Formula & Symmetry & Case & Theory & Remark & ΔE$_{sub}$ [eV] \\
\hline
triclinic Ti$_{2}$NiAs & #2 & P$_{As}$, 1 in every 8 substituted & DFT-r2SCAN & - & -0.7 \\
L12 Ni3Fe & Pm-3m & Rh substituting for Fe, 1 in 8 & DFT-r2SCAN & - & 0.8 \\
monoclinic Sr$_{2}$GeO$_{4}$ & #14 & Si$_{O}$ (site 3 of 4), 1 in every 16 substituted & DFT-PBEsol & - & 6.7 \\
monoclinic Fe$_{4}$CoPt$_{3}$ & #12 & Ag$_{Pt}$ (next to 4 Co and 8 Fe), 1 in every 12 substituted & optB86b-vdW & doubtful: it includes the strain energy of another functional's geometry & 1.5 \\
tetragonal TiPd$_{2}$Zn & #139 & Zr$_{Ti}$, 1 in every 8 substituted & DFT-r2SCAN & - & -0.1 \\
CaP & P-62m & Sb substituting for P (site 2 of 2), 1 in 36 & PET-OMat-S (machine-learned potential) & - & 0.9 \\
triclinic BaCuBiTe$_{3}$ & #2 & Ti$_{Bi}$, 1 in every 6 substituted & r²SCAN+rVV10 & doubtful: it includes the strain energy of another functional's geometry & -1.4 \\
triclinic Fe$_{10}$O$_{11}$ & #2 & Co$_{Fe}$ (site 3 of 5), 1 in every 20 substituted & DFT-HSE06 & not the ground state; doubtful: it includes the strain energy of another functional's geometry & 0.1 \\
rhombohedral Sc$_{2}$Fe$_{3}$Ir & #166 & Mn$_{Fe}$, 1 in every 12 substituted & DFT-PBEsol & - & 0.2 \\
rhombohedral RbCl & #160 & Sr$_{Rb}$ (site 1 of 2), 1 in every 14 substituted & r²SCAN+D4 & doubtful & 1.0 \\
Sc2InAlN4 & Cmmm & Zn substituting for Al, 1 in 6 & DFT-PBEsol & - & 3.5 \\
Cu2Sb-type MnAlGe & #129 & Ga$_{Ge}$, 1 in every 8 substituted & DFT-PBEsol & - & 0.0 \\
MgSnO2 & Pmm2 & Ge substituting for Sn (site 1 of 2), 1 in 6 & rVV10 & doubtful: this method may have relaxed the cell to another structure than the given one & 0.5 \\
enargite (Cu$_{3}$AsS$_{4}$) & - & Bi$_{As}$, 1 in every 4 substituted & DFT-PBEsol & - & 0.4 \\
monoclinic In$_{4}$Ga$_{4}$SSe$_{7}$ & #8 & Cd$_{Ga}$ (site 1 of 4), 1 in every 8 substituted & HSE06+D3(BJ) & - & 1.1 \\
A15 Nb3Al & Pm-3n & Ir substituting for Al, 1 in 8 & DFT-r2SCAN & - & -1.4 \\